{"compound": "VNiRuIr", "space_group": "Pmmm", "method": "DFT-r2SCAN", "wavelength (dip in reflectance) [nm]": 450, "reflectance (dip in reflectance) [%]": 68}
{"compound": "DyNiC2", "space_group": "Amm2", "method": "DFT-r2SCAN", "absorption of a small sphere in water (400 to 700 nm) [μm²/μm³]": 15, "absorption of a small sphere in water (700 to 1350 nm) [μm²/μm³]": 7.3}
{"compound": "RbMnVCl6", "space_group": "C2, No. 5", "method": "r2SCAN+U+rVV10", "nearest neighbours (V–Cl) [Å]": 2.38, "nearest neighbours (Mn–Cl) [Å]": 2.52, "nearest neighbours (Rb–Cl) [Å]": 3.23}
{"compound": "KCoScBr6", "space_group": "C2", "method": "r2SCAN+U+rVV10", "hole mass (along b) [m_e]": 4.8, "hole mass (along a) [m_e]": 6.0}
{"compound": "Rb2CrCl4", "space_group": "I4/mmm", "method": "r2SCAN+U+rVV10", "absorption of a small sphere in water (400 to 700 nm) [μm²/μm³]": 0.45, "absorption of a small sphere in water (700 to 1350 nm) [μm²/μm³]": 9.7}
{"compound": "Nb2MnPd", "space_group": "P4/mmm, No. 123", "method": "DFT-r2SCAN", "states at the Fermi level [per eV per atom]": 0.47}
{"compound": "NaCuNi2F8", "space_group": "Cmmm", "method": "r2SCAN+U", "energy of formation [eV per atom]": -2.22}
{"compound": "C4H4N4O2Zn", "space_group": "P21/c, No. 14", "method": "r2SCAN+rVV10 shifted to the HSE06 gap", "refractive index at long wavelengths": 1.68, "electronic permittivity": 2.84, "refractive index at 589 nm": 1.70, "birefringence at long wavelengths": 0.124, "birefringence at 589 nm": 0.130, "Abbe number": 53}
{"compound": "RhPt8Ga6", "space_group": "R-3", "method": "DFT-r2SCAN", "permittivity at 633 nm (ε1)": -4.9, "permittivity at 633 nm (ε2)": 18}
{"compound": "TaMoIrPt", "space_group": "Pmmm, No. 47", "method": "DFT-r2SCAN", "states at the Fermi level [per eV per atom]": 0.44}
{"compound": "Cs3Pb2I4Cl3", "space_group": "Imm2", "method": "r2SCAN+rVV10", "band centre from the valence band top (filled shells, I 5p) [eV]": -1.56, "electrons per atom (filled shells, Cl 3p)": 5.6, "band centre from the valence band top (filled shells, Cl 3p) [eV]": -2.58}
{"compound": "Ba8Pt2Au3", "space_group": "C2/m, No. 12", "method": "DFT-r2SCAN", "plasma frequency [eV]": 1.95, "rms Fermi velocity [×10⁵ m/s]": 2.93, "resistivity times mean free path [×10⁻¹⁶ Ω m²]": 40.7, "lowest plasma frequency [eV]": 1.70, "highest plasma frequency [eV]": 2.14, "resistivity times mean free path along best axis [×10⁻¹⁶ Ω m²]": 33.9}
{"compound": "Na2H4Te2O7", "space_group": "P-1, No. 2", "method": "DFT-r2SCAN", "elastic constant (C45) [GPa]": -2.6, "elastic constant (C46) [GPa]": 2.4, "elastic constant (C56) [GPa]": -0.9}
{"compound": "SrOsF6", "space_group": "P-1", "method": "DFT-HSE06", "calculated least direct gap [eV]": 2.43}
{"compound": "Ti2MoRu", "space_group": "P4/mmm, No. 123", "method": "DFT-r2SCAN", "permittivity at 633 nm (ε1)": 6.8, "permittivity at 633 nm (ε2)": 29}
{"compound": "Zr6SiTe2", "space_group": "P-62m, No. 189", "method": "DFT-r2SCAN", "mean interband ε2 from 800 to 2500 nm": 36}
{"compound": "NiAl2S4", "space_group": "Imma", "method": "r2SCAN shifted to the HSE06 gap", "calculated onset above band gap [eV]": 0.43, "onset of direct absorption at 10 per μm [eV]": 2.66, "direct absorption at 589 nm [per μm]": 0.13, "efficiency of an ideal solar cell 0.5 μm thick by direct absorption [%]": 14.3}
{"compound": "Zn2MnS3", "space_group": "Cc, No. 9", "method": "r2SCAN shifted to the HSE06 gap", "refractive index at long wavelengths": 2.30, "electronic permittivity": 5.27, "refractive index at 589 nm": 2.40, "birefringence at long wavelengths": 0.019, "birefringence at 589 nm": 0.027, "Abbe number": 17}
{"compound": "Ra2InO3F", "space_group": "P4/nmm", "method": "r2SCAN shifted to the HSE06 gap", "onset of direct absorption at 1 per μm [eV]": 3.91, "calculated onset above band gap [eV]": 0.72, "onset of direct absorption at 10 per μm [eV]": 4.52, "direct absorption at 589 nm [per μm]": 0.00, "efficiency of an ideal solar cell 0.5 μm thick by direct absorption [%]": 0.1}
{"compound": "MgInAlS4", "space_group": "Imma, No. 74", "method": "DFT-r2SCAN", "volume [Å³ per atom]": 20.4}
{"compound": "Zr6RhIn", "space_group": "R-3, No. 148", "method": "DFT-r2SCAN", "mean Bader charge (Zr) [e]": 0.65, "mean Bader charge (Rh) [e]": -2.47, "mean Bader charge (In) [e]": -1.42}
{"compound": "Ba3Ag3In8", "space_group": "Immm", "method": "DFT-r2SCAN", "colour CIELAB (L*)": 81, "colour CIELAB (a*)": 3, "colour CIELAB (b*)": -5, "colour CIELAB (C*)": 6}
{"compound": "LiTbCu2P2", "space_group": "P-3m1, No. 164", "method": "DFT-r2SCAN", "mean interband ε2 from 800 to 2500 nm": 11}
{"compound": "Y4GaSnO", "space_group": "Cmcm, No. 63", "method": "DFT-r2SCAN", "resistivity times mean free path along worst axis [×10⁻¹⁶ Ω m²]": 43.2, "spin polarisation of current [%]": 40}